Simulation summary

zinc monoxide, nickel incorporated on the zinc sublattice (NiZn), charge +1, 3 unpaired electrons by hybrid DFT (HSE06) → nearest-neighbor Ni–O distance (4 O atoms) 1.87 Å, Ni–O stretching force constant for the 4 nearest O neighbors 8.7 eV/Å²
monoclinic hafnium(IV) oxide, nickel interstitial (Ni_i), charge +2 by DFT (r2SCAN) → nearest-neighbor Ni–O distance (4 O atoms) 1.85 Å, Ni–O stretching force constant for the 4 nearest O neighbors 12.0 eV/Å², nearest-neighbor Ni–Hf distance (2 Hf atoms) 2.51 Å, Ni–Hf stretching force constant for the 2 nearest Hf neighbors 6.7 eV/Å²